Simulation summary

At the PBEsol level, Si: the Si(001) surface with 1 B, 1 Cl and 2 H added, structure c2870d shows an energy from the start of -4.36 eV.